At the DFT-PBEsol level, the zirconium iridium antimonide Zr6IrSb2 (P-62m) (biaxially strained by -2.4% in the (0001) plane) shows an electronic density of states near the Fermi level (within about 0.2 eV) of 0.955 states/eV per atom, a strain energy per atom of 17.88 meV atom⁻¹ and an average in-plane stress (tensile positive) of -5.439 GPa.
According to r²SCAN+D3(BJ)-ATM, Hf3Ru4Zn intermetallic (R-3m) (biaxially strained by +1% in the (0001) plane) has an electronic density of states near the Fermi level (within about 0.2 eV) of 0.450 states/eV per atom, a strain energy per atom of 3.417 meV atom⁻¹ and an average in-plane stress (tensile positive) of 3.488 GPa.
According to DFT-r2SCAN, Mg4Ta2Pd3Ir3 intermetallic (P4/mmm) has a theoretical VBM–CBM gap of 0.0 eV.
At the DFT-HSE06 level, FeCu7 intermetallic (Fm-3m) (remark: not the ground state) shows a theoretical VBM–CBM gap of 0.0 eV.
According to DFT-r2SCAN, the tin lead silicide Sn2Pb11Si (R3m) has a D_calc of 7.691 g/cc, a mean nearest-neighbour (NN) spacing of 2.909 Å, a unit-cell parameter a of 4.787 Å, a c lattice constant of 83.06 Å and a mean Pb-site bond distance (CN = 4) of 2.964 Å.
At the DFT-HSE06 level, CoIn6 intermetallic (P4/mmm) (uniaxial strain ε = +2% along [100]) shows a mean atomic volume of 23 A^3/atom.
At the MS-PBEl level, the yttrium scandium gold silicide YScAu2Si2 (P3m1) (in the YScAu2Ge2 lattice) shows a theoretical VBM–CBM gap of 0.0 eV.
At the DFT-r2SCAN level, CuC2N3 (Cmcm) shows a 50th-percentile optical transition energy of 5.556 eV.
At the EAM (force field) level, Fe4CoAl2 intermetallic (R-3m) shows a K0 of 137 GPa.
According to MACE-MPA-0 (machine-learned potential), Cu2ZnGeS4 (Ama2) has a formation energy per atom of -0.4 eV per atom.
According to DFT-HSE06, the hafnium zirconium nitride HfZr2N3 (P21/m) has a formation energy per atom of -1.8 eV per atom.
According to DFT-PBEsol, Cu2HgTiS4 (I-42m) (+2.25% uniaxial strain along [100]) (remark: doubtful: the gap is so narrow that the bands may be inverted) has a reciprocal of the direction-averaged inverse hole effective mass of 0.565 m₀.
According to rVV10, the hafnium nickel bismuth antimonide Hf4Ni4BiSb3 (Fmm2) has a theoretical VBM–CBM gap of 0.0 eV.
According to DFT-r2SCAN, Mn8Co10NiPd (I4/mmm) (-2.4% biaxial strain in the (001) plane) has an electronic density of states near the Fermi level (within about 0.4 eV) of 0.839 states/eV per atom, a degree of spin polarisation around EF of 31.43 % and a largest single-site spin moment (m_max) of 2.982 Bohr magnetons.
At the LAK level, HfTi4N5 (Immm) (+1% uniaxial strain along [010], other dimensions held) shows a theoretical VBM–CBM gap of 0.0 eV.
At the r²SCAN+rVV10 level, C4H9PO4S (Pc) shows a reciprocal of the direction-averaged inverse hole effective mass of 1.734 m₀.